DFT results

[r2SCAN] Cu2ScZn2 (space group P21/m): ρλ product along the least favorable axis = 24.4 ×10⁻¹⁶ Ω m²
[r2SCAN+rVV10] SSe3V2 (space group P-6m2): ρλ product along the least favorable axis = 946 ×10⁻¹⁶ Ω m², charge-current spin polarization P_j = 35 %